amorphous InGaZnO_x (In/Ga/Zn molar ratio 2/1/2), In atom (bonded to 5 O; 3.00 Å from the defect) at an O vacancy holding two H (charge 0; as two H on metals; the missing O was bonded to 2 In and 1 Zn; nearest metals Zn at 2.0 Å, In at 2.1 Å, Zn at 2.9 Å, In at 3.1 Å and Zn at 3.4 Å)
functional: r2SCAN
remark: not checked against measurements; a learned potential made the glass; includes a lasting rearrangement of the glass; with the core hole its sign may differ
initial-state In 1s binding-energy shift (relative to its element's mean in the defect-free film): 0.58 eV
initial-state In 1s binding-energy shift (relative to the same atom without the defect): 0.27 eV